According to PBEsol on r²SCAN geometries, an extra Sb atom in amorphous sp²-bonded BN (charge +2, Fermi level at mid-gap, mean over cells' lowest sites) (remark: not checked against measurements; the glass is a bond-switching model; the glass settled further in some cells) has an incorporation energy with respect to bulk Sb of 2.44 eV and a solution energy relative to a free antimony atom of -0.66 eV.
According to ωB97X-D3(BJ), the gas-phase abstraction Mo((CH3)3CN)2(N(CH3)2)2 + OH → Mo((CH3)3CN)2(CH3NCH2)(N(CH3)2) + H2O has a q_Mo (Hirshfeld, product 1) of 0.75 e, a r_O–H (new bond in product 2) of 0.96 Å, a Mayer bond order (MBO) of the newly formed O–H bond in the second product of 1.00 and a q<sub>Hirshfeld</sub>(O) in product 2 of -0.33 e.
At the HSE06 ΔSCF on r²SCAN geometries level, Ge on Zr's site next to Nb on Zr's site in monoclinic ZrO2 [P21/c] (charge -1, atom: Nb with 7 O at 1.92 to 2.30 Å, part of the defect) (remark: such values missed their lab check, which had only other elements; less sure, as charge may have moved towards the hole) shows a Nb 3d BE shift referenced to the niobium-on-zirconium defect with charge +1 of -0.90 eV.
According to LC-ωPBE-D3(BJ)/SMD//B3LYP-D4, the reaction of the OH⁻ anion with AlCl₂(H₂O)–PH₂ (model compound for AlP) that cleaves the Al–P linkage in water (hydrolysis in 1 M etchant with 3 extra explicit solvent waters) (remark: this method missed its lab check; includes the metal's uptake of water; the metal may hold too few waters) has a relative Gibbs energy of the pre-reactive complex (25 °C, separated reactants as zero) of -74.7 kJ mol⁻¹, a ΔG(TS) relative to separated reactants (Al–P bond breaking, H transfer, 25 °C) of -19.8 kJ mol⁻¹ and a ΔG of the product complex vs. separated reactants (25 °C) of -145.5 kJ mol⁻¹.
According to DD-PBE0 on HSE06 geometries, substitutional C on the O site (CO) in bixbyite In<sub>2</sub>O<sub>3</sub> [No. 206] (charge +3, spin 1/2, about C1 symmetry, nucleus: In with 5 O at 2.09 to 2.18 Å, 4.19 Å from the atom with the most spin) (remark: this charge is never the stable one) has a NQCC of ¹¹⁵In of 321 MHz and a spin density integrated over the atom's Voronoi cell of 0.017 electrons.
According to DFT (PBEsol), the band of the Hf-Cl stretch of Cl bonded to Hf and Ir (one mode per cell) at the reacting site after the step HfCl4 → HfCl3* + Cl* on clean Ir(111) (1.0 nm² cell) (remark: not checked against measurements; the product may have lower forms) has an absolute IR intensity A per cell (E-field perpendicular to the surface) of 0.4 km/mol.
According to r²SCAN+rVV10, a Cl atom (in Cl3Mo; bonded to Mo) of reacted MoCl5 (split into Cl3Mo (on Si) and 2 × Cl (on Si)) on p(2×2) asymmetric-dimer reconstruction of clean Si(100) (coverage 0.85 per nm²) (remark: other products may be lower) has a Cl-Mo bond distance of 2.27 Å and a height above the topmost non-hydrogen atom of the adsorbate-free surface of 3.5 Å.
At the LAK on r²SCAN geometries level, a Ga atom (bonded to 4 O at 1.82 to 1.86 Å) (the highest in coupling of 3 such) in amorphous In-Ga-Zn oxide (In:Ga:Zn = 1:1:2) (defect-free, quenched sample 7) (remark: such values missed their lab check; a learned potential made the glass) shows a nuclear quadrupole coupling constant C_Q of ⁷¹Ga of 20.5 MHz.
At the r2SCAN meta-GGA level, GaSb (space group F-43m) doped with 2.7×10²⁰ cm⁻³ Ge occupying 1.56% of the Sb sublattice (periodic array of neutral dopants, at the undoped r2SCAN+rVV10 lattice, no spin-orbit coupling) (remark: not checked against measurements) shows a valence-band shift ΔE<sub>v</sub> relative to the undoped crystal, aligned at the host cores of 0.031 eV, a Bloch spectral weight of the VB edge of 99 %, a percentage contribution of germanium to the valence band maximum (VBM) of 1.3 %, a host-core-aligned shift of the conduction band minimum (CBM) with doping of 0.012 eV, an unfolded spectral weight of the conduction band minimum of 100 % and a projection of the CBM state onto Ge of 0.8 %.
According to PBEsol on HSE06 geometries, interstitial Mn in zinc-blende SiGe [F-43m] (an ordered alloy, charge +1, spin 2, about C3v symmetry, nucleus: Mn with 4 Si at 2.40 to 2.52 Å and 6 Ge at 2.81 to 2.83 Å, part of the defect and with the most spin) (remark: transition-metal guests' couplings missed their lab check; the orbital term is left out, and may be large) has an isotropic part of the manganese-55 hyperfine interaction of -80.5 MHz and an A<sub>aniso</sub>(⁵⁵Mn) (A∥ = A<sub>iso</sub> + 2A_aniso) of -12.8 MHz.
At the r2SCAN meta-GGA level, C diffusion along the coincidence interface of Cu(001) with TiN(001) (matched at 13:9 surface cells, rotated by 33.7°, TiN strained by 1.5% and 1.5%) (remark: this method missed its lab check; an idealized interface) shows a segregation energy from the energetically most favorable site in bulk copper (negative if exothermic) of -1.44 eV.
According to HSE06 hybrid DFT, substitutional C on an O site with added H near the amorphous SiO<sub>2</sub>/amorphous InGaZnO<sub>4</sub> interface (4.0 Å into the amorphous InGaZnO4 from interface 1) (remark: one site in one model; includes a wider rearrangement of the stack; an unsure charge correction; the passivant doesn't stay bonded at the defect; not checked against measurements) has an E<sub>b</sub> (positive if bound) vs. interstitial H 6.0 Å into amorphous InGaZnO<sub>4</sub>, E<sub>F</sub> at the valence band maximum of amorphous InGaZnO<sub>4</sub> of 0.00 eV and a binding energy (positive if bound) relative to interstitial H 6.0 Å into the amorphous InGaZnO<sub>4</sub>, Fermi level at mid-gap of amorphous InGaZnO<sub>4</sub> of 0.00 eV.
At the LAK on r²SCAN+rVV10 geometries level, MoTe<sub>2</sub> (2H polytype, P63/mmc) containing 5.4×10²⁰ Sb atoms per cm³ on 2.08% of its Te lattice sites (bulk layered crystal, periodic array of neutral dopants, at the undoped r2SCAN+rVV10 lattice, no spin-orbit coupling) (remark: not checked against measurements) shows a band-unfolding weight on the Fermi surface of 56 %, a Sb band character at E<sub>F</sub> of 9.3 % and a replaced-atom character of the undoped band at the Fermi surface of 0.6 %.
According to rev-vdW-DF2//r²SCAN+rVV10, the reaction O-H* + Si2Cl6 → O-Si(SiCl3)Cl2* + HCl (first ligand exchange; SiCl3 = trichlorosilyl) on La<sub>2</sub>O<sub>3</sub> (0001) (hexagonal, hydroxylated, 10.0 OH/nm²) (1.20 nm² cell) (remark: r2SCAN+rVV10 missed its lab check on barriers; a higher saddle may lie on the way; a lower path may exist; the products lie above the transition state; the saddle covers only part of the step; the saddle may be that of another motion) has an activation barrier, largest rise from a minimum to a saddle of 0.03 eV and a ΔE‡ measured from the infinitely separated reactants of -2.34 eV.
At the r²SCAN+rVV10//rev-vdW-DF2 level, the elementary step Al(C<sub>2</sub>H<sub>5</sub>)I* → Al(C<sub>2</sub>H<sub>5</sub>)* + I* on D0₂₃-type ZrAl<sub>3</sub>(110) with Al termination (remark: this method puts whole depositions too far uphill) shows a reaction energy with each species adsorbed separately of -0.21 eV.
At the ωB97X-D3(BJ) level, the metathesis reaction RuOF<sub>4</sub> + GeH<sub>4</sub> → RuH(O)F<sub>3</sub> + GeH<sub>3</sub>F in the gas phase (remark: a species has a lower, rearranged form) shows a new Ru–H bond length in the first product of 1.56 Å, a Ru-H Mayer BO (bond formed, product 1) of 0.89 and a q_Ru (Hirshfeld, product 1) of 0.88 e.
According to r2SCAN meta-GGA, (30-32)/(30-32) symmetric tilt interface with common [1-210] axis between two grains of hcp Hf (remark: may depend on the cell's size) has a largest interstitial site radius, taken to the nearest atomic centre rather than the atom's surface of 2.51 Å.
At the DFT (PBEsol) level, GaN in the flat-layer P6_3/mmc-type hexagonal structure (planarity imposed), with Mg on 16.7% and Zr on 16.7% of cation sites (clamped to the wurtzite phase's (0001) plane at 0% biaxial strain, one quasi-random Ga32Mg8Zr8N48 cell) (remark: the same calculation in HSE06 missed its lab check) shows a computed VBM–CBM gap (counting any defect levels) of 1.4 eV.
At the r²SCAN ΔSCF level, a complex of substitutional Sc on the Ti site and substitutional Sc on the Ti site (ScTi–ScTi) in tetragonal TiSrO<sub>3</sub> (charge 0, atom: Sc with 6 O at 1.98 to 2.55 Å, part of the defect) (remark: such values missed their lab check, which had only other elements) shows a Sc 2p BE shift referenced to the scandium-on-titanium defect with charge -1 of 0.08 eV, an initial-state Sc 2p binding-energy shift with respect to the Sc_Ti defect with charge -1 of 0.14 eV and a final-state contribution to the Sc 2p core-level shift relative to Sc on the Ti site in charge state -1 of -0.06 eV.
According to rev-vdW-DF2, SiCl4 adsorbed on Si-terminated Mo3Si(110) precovered with 4.4 Cl per nm² (1.35 nm² cell) has a minimum adsorbate–surface Cl–Mo distance of 2.96 Å and a longest intra-adsorbate Cl-Si bond length of 2.07 Å.
At the ωB97M-V/C-PCM//B3LYP-D4 level, H<sub>2</sub>O + Ga(OH)<sub>2</sub>(OGaCl<sub>2</sub>(H<sub>2</sub>O))(H<sub>2</sub>O) → GaCl<sub>2</sub>(OH)(H<sub>2</sub>O) + Ga(OH)<sub>3</sub>(H<sub>2</sub>O) in aqueous solution (undissociated molecules at 1 mol/L in pure water, no explicit solvent) (remark: checked against only a few measurements) shows a Gibbs free energy change for the reaction at 25 °C of 46.1 kJ mol⁻¹.
According to HSE06 hybrid DFT, the C self-interstitial (C<sub>i</sub>) in cubic diamond (C) (net spin 1 μB at charge -1 and 0 μB at charge -2, in a metastable form at charge -1) has a mass-weighted displacement ΔQ between charge states -1 and -2 of 0.28 amu^½ Å and a maximum atomic displacement between charge states -1 and -2 of 0.03 Å.
According to r2SCAN meta-GGA, substitutional N on an O site with added F near the amorphous HfO<sub>2</sub>/amorphous In<sub>2</sub>O<sub>3</sub> interface (5.5 Å into the amorphous In2O3 from interface 1) (remark: one site in one model; one charge is only metastable; the glass itself may hold the carrier; includes a wider rearrangement of the stack; an unsure charge correction; its depth differs with its charge; the same calculation in HSE06 missed its lab check) has a thermodynamic charge-state transition energy (+6/+4) measured from the valence band top of amorphous In<sub>2</sub>O<sub>3</sub> of 1.13 eV.
At the HSE06 hybrid DFT level, a complex of substitutional Mg on the Hf site and substitutional Si on the Hf site (MgHf–SiHf) in ferroelectric orthorhombic HfO<sub>2</sub> (charge -3, spin 1/2, about C1 symmetry, nucleus: O with 1 Si at 1.67 Å, 1 Mg at 2.11 Å and 1 Hf at 2.14 Å, 1.67 Å from the atom with the most spin) (remark: the electron may be partly the host's own; the sign means little, as η is near 1) shows an e²qQ/h for ¹⁷O of 2.92 MHz and an EFG asymmetry parameter η of 0.99.
At the r²SCAN on r²SCAN+rVV10 geometries level, one H2O molecule in a-CaMgSi<sub>2</sub>O<sub>6</sub> (at one cell's bottleneck, in a ring of 3 Mg, 2 Si and 5 O atoms, centred 1.52 Å from the nearest atom of the undisturbed glass, closest contact H to O 1.54 Å) (remark: not checked against measurements; a learned potential made the glass; bonds of the glass change; for the intact gas, which may also react with the glass; one of the path's saddles is unconfirmed, so the barrier may be too low; a lower path may be missing) shows an E<sub>TS</sub> − E<sub>gas</sub> for permeation (TS: highest point of the easiest path through the glass, gas: free-gas reference state) of 0.52 eV and an E<sub>a</sub> for diffusion (highest transition state on the easiest route through the glass vs. the most stable site) of 1.72 eV.
According to PBEsol on HSE06 geometries, substitutional Sc on the Y site (ScY) in cubic Y<sub>2</sub>O<sub>3</sub> [No. 206] (charge +1, spin 1/2, on the Y site with 6 O at a mean 2.28 Å, about C1 symmetry, nucleus: Y with 6 O at 2.22 to 2.34 Å, 2.34 Å from the atom with the most spin) has a spin density integrated over the atom's Voronoi cell of -0.008 electrons.
According to r²SCAN+rVV10 on r²SCAN geometries, interstitially incorporated Co in amorphous ZrO<sub>2</sub> (charge +2, mean over cells) (remark: not checked against measurements; a learned potential made the glass; a lower path may be missing) has a diffusion barrier for 10 Å of travel starting at the global-minimum site of 2.93 eV.
At the DD-RSH-CAM level, Se on P's site in InAlP2 [P-4m2] (remark: a further charge may be stable; this method missed its lab check) shows a max. stable charge state q of 1 e and a lowest thermodynamically stable charge state of 0.00 e.
According to DD-PBE0 on HSE06 geometries, an interstitial Ir atom (Ir<sub>i</sub>) in α-Al<sub>2</sub>O<sub>3</sub> [No. 167] (charge -2, spin 1/2, about C1 symmetry, nucleus: O with 3 Al at 1.81 to 1.92 Å and 1 Ir at 2.31 Å, part of the defect, 2.31 Å from the atom with the most spin) (remark: a lower, rearranged state exists) has a ¹⁷O Fermi contact term of -109 MHz, a ¹⁷O anisotropic hfi parameter (A∥ − a)/2 of -25.9 MHz, an e²qQ/h for ¹⁷O of -3.60 MHz and a spin density integrated over the atom's Voronoi cell of 0.153 electrons.
At the DFT (PBEsol) level, Mg diffusion along the Σ5 (310)[001] symmetric tilt grain boundary in fcc Cu (remark: the same calculation in r2SCAN missed its lab check) shows a vacancy-mediated migration barrier of substitutional Mg on Cu sites along [001], as an Mg–vacancy pair of 1.42 eV, a vacancy-mediated migration barrier of substitutional Mg on Cu sites along [1-30], as an Mg–vacancy pair of 1.48 eV and a migration activation energy E<sub>m</sub> of interstitial(cy) Mg parallel to [1-30] of 1.53 eV.
At the RPBE//rev-vdW-DF2 level, the reaction Si3H8* → SiH3SiH2* + SiH3* on Si-terminated CoSi2(111) precovered with 3.4 (EtCp) per nm² (1.49 nm² cell) (remark: the layer has a lower arrangement that the search missed; only an estimate, as no saddle converged; the reactant is unbound in this method, so this means little) shows an activation energy from the adsorbed reactant of 3.34 eV.
At the r2SCAN meta-GGA level, a complex of a C antisite on the Si site and substitutional O on the C site (CSi–OC) in 3C-SiC [No. 216] (3C polytype, charge +2, C3v symmetry, local vibrational mode: the only one, 2-fold degenerate) (remark: may lie within the host's longitudinal optical band) shows a kinetic energy distribution (KED) fraction for the C atom in the defect of 0.53, a fraction of the mode's kinetic energy on one C atom 1.52 Å from the defect C atom of 0.11, a fraction of the mode's kinetic energy on one C atom 1.53 Å from the defect C (larger fraction of 2 such atoms) of 0.11 and a fractional contribution to the mode kinetic energy from the lesser contributor of 2 carbon atoms 1.53 Å from the defect's carbon of 0.10.